Calculated properties

beta-Si$_3$N$_4$ (0001) (clean surface), surface Si atom (bonded to 3 N, and to C of the adsorbate; 0.1 Å below the adsorbate-free surface's top heavy atom) beside the adsorbed product of the step AlMe2(OiPr) → AlMe(OiPr)* + Me*, coverage 0.67 × 10¹⁴ cm⁻²
functional: r2SCAN on r2SCAN+rVV10 geometries
remark: the surface is metastable, as it has a lower form; the product may have lower forms
Bader charge of Si (ground state): 2.99 e
Bader charge of Si (with the core hole, counting its charge): 2.65 e

adsorbate-free (100) surface of Si$_{0.5}$Ge$_{0.5}$ with p(2×2)-ordered tilted dimers, surface Si atom (bonded to Si and 2 Ge, and to Cl of the adsorbate; 0.6 Å below the adsorbate-free surface's top heavy atom) beside intact adsorbed AlCl3, coverage 0.82 × 10¹⁴ cm⁻²
functional: r2SCAN on r2SCAN+rVV10 geometries
remark: one random arrangement of the alloy
Bader charge of Si (ground state): 0.39 e
Bader charge of Si (with the core hole, counting its charge): -0.34 e

bare InP(110), Si atom (in Cl3Si; bonded to 3 Cl, and to P of the surface) of reacted SiCl4 (split into Cl3Si (on P) and Cl (on In)), coverage 0.68 per nm²
functional: r2SCAN on r2SCAN+rVV10 geometries
remark: other products may be lower
Bader charge of Si (ground state): 2.63 e
Bader charge of Si (with the core hole, counting its charge): 1.56 e
adsorbate's gain of Bader electrons with the core hole (which overstates the charge transfer): 1.10

bare 4H-SiC(11-20), Si atom (in C2H6ClSi; bonded to 2 C and Cl, and to C of the surface) of reacted SiMe3Cl (split into C2H6ClSi (on C and Si) and CH3 (on Si)), coverage 0.93 per nm²
functional: r2SCAN on r2SCAN+rVV10 geometries
remark: other products may be lower
Bader charge of Si (ground state): 2.74 e
Bader charge of Si (with the core hole, counting its charge): 1.68 e
adsorbate's gain of Bader electrons with the core hole (which overstates the charge transfer): 0.76